{"compound": "In8AlGaP2As8", "space_group": "Pm", "method": "rSCAN", "remark": "doubtful: it includes the strain energy of another functional's geometry", "In4AlPAs4–In4GaPAs4 mixing energy (R3m endmembers as reference) [meV atom⁻¹]": 0.756}